Al<sub>2</sub>Mn<sub>2</sub>Ba (space group I4/mmm, #139) by r2SCAN meta-GGA -> atomic volume 24.2 Å3/atom
Ni<sub>2</sub>Si (space group Pnma, #62), +2% uniaxial strain along [010], other dimensions held by HSE06 hybrid DFT -> computed band gap E<sub>g</sub> 0.00 eV; vs lab value: unstrained Ni2Si (Pnma): band gap = 0 eV (metallic, no gap)